First-principles data

- CdLi2I4 (space group I-4, #82): r2SCAN+rVV10 shifted to the HSE06 gap ordinary refractive index at 589 nm 2.00, refractive index n_c at 589 nm 2.01
- Ru5FeTi4 (space group P4/mmm, #123): r2SCAN meta-GGA number of 3d electrons per titanium atom in filled states 2.8, centre of gravity of the occupied Ti 3d states with respect to the Fermi energy -2.53 eV, number of 3d electrons per iron atom in filled states 6.4, centre of gravity of the occupied Fe 3d states with respect to the Fermi energy -3.70 eV, number of 4d electrons per ruthenium atom in filled states 7.4, centre of gravity of the occupied Ru 4d states with respect to the Fermi energy -2.73 eV
- InPd5Mg2 (space group Pbam, #55): r2SCAN meta-GGA number of 4d electrons per palladium atom in filled states 9.5, centre of gravity of the occupied Pd 4d states with respect to the Fermi energy -2.69 eV, number of 5s electrons per indium atom in filled states 1.2, centre of gravity of the occupied In 5s states with respect to the Fermi energy -6.29 eV, number of 5p electrons per indium atom in filled states 2.4, centre of gravity of the occupied In 5p states with respect to the Fermi energy -3.22 eV
- Rh4Hf3Y (space group R-3m, #166): r2SCAN meta-GGA average volume per atom 18.6 Å3/atom